First-principles data

Within rev-vdW-DF2//r2SCAN+rVV10, a neutral Ge atom on Si's site in clean Si(001)-2×1 (2.36 nm² cell) (remark: r2SCAN+rVV10 missed its lab check) is found to have a segregation energy from layer 9 to the surface layer, negative if favorable of -0.41 eV, a segregation energy from layer 9 to layer 2, negative if favorable of -0.05 eV, a layer-9-to-layer-3 segregation energy, inter-row position, negative values favour segregation of -0.05 eV, a segregation energy to the 3rd atomic layer from the 9th, under a dimer row (negative = energetically favored) of 0.02 eV, a ΔE_seg (L9 → L4, trough site between dimer rows), <0 favourable of -0.04 eV and a fourth-layer segregation energy under a dimer row, referenced to the ninth layer, negative if favourable of 0.02 eV.